Computed values

| Formula | System | Theory | Remark | Harmonic vibrational wavenumber ν̃ [cm⁻¹] |
|---|---|---|---|---|
| α-cristobalite SiO2(101) with 4.9 single silanols per nm² | band of the O-H stretch of OH bonded to Si (one mode per cell) at the reacting site after the step O-HfBr3* + NH3 → O-HfBr2(NH2)* + HBr (earlier: HfBr4 binds at O-H and loses Br as HBr), 1.6 nm² cell | DFT-PBEsol | such values missed their lab check in r2SCAN+rVV10; another conformer than in r2SCAN+rVV10; the product may have lower forms | 3639 |